Calculated properties

Within transition-state theory on r²SCAN+rVV10, a single W adatom on Cu(110) (remark: this method missed its lab check on barriers; the adatom is metastable, as it's lower once it enters or rearranges the surface; functionals disagree on its spin; the prefactor is assumed, and may be tenfold off) is found to have a site-exchange rate per path with a top-layer atom, 25 °C of 6e+10 s⁻¹ and a site-exchange rate per path with a top-layer atom, 100 °C of 1.3e+11 s⁻¹.

a lone Ru adatom on the Cr-alloyed Mo(110) surface, with Cr in 25% of top-layer sites was studied in transition-state theory on r²SCAN+rVV10 with PBEsol's prefactor (remark: not checked against measurements; the added element's arrangement is assumed; the prefactor is assumed, and may be tenfold off), where its site-exchange rate per path with a top-layer atom, 25 °C equals 2.3e-24 s⁻¹, its site-exchange rate per path with a top-layer atom, 100 °C equals 3.8e-17 s⁻¹, its site-exchange rate per path with a top-layer atom, 250 °C equals 6.6e-09 s⁻¹ and its site-exchange rate per path with a top-layer atom, 400 °C equals 0.00024 s⁻¹.

a lone Mo ad-atom on W(100) was studied in transition-state theory on r²SCAN+rVV10 (remark: this method missed its lab check on barriers; the slab's magnetism may be an artefact; the prefactor is assumed, and may be tenfold off), where its site-exchange rate per path with a top-layer atom, 25 °C equals 6.5e-28 s⁻¹, its site-exchange rate per path with a top-layer atom, 100 °C equals 6.6e-20 s⁻¹, its site-exchange rate per path with a top-layer atom, 250 °C equals 9e-11 s⁻¹ and its site-exchange rate per path with a top-layer atom, 400 °C equals 1e-05 s⁻¹.